## InAlRuO6 (P-31c)
DFT-r2SCAN results
spin-wave stiffness constant D: 266 meV Å²
A_ex: 2.2 pJ/m

## BiTiSbO6 (P-31c), T = 300 K
DFT-r2SCAN results
median mean free path (MFP) of heat-conducting phonons: 2.6 nm
median lifetime of the phonons responsible for heat conduction: 1.8 ps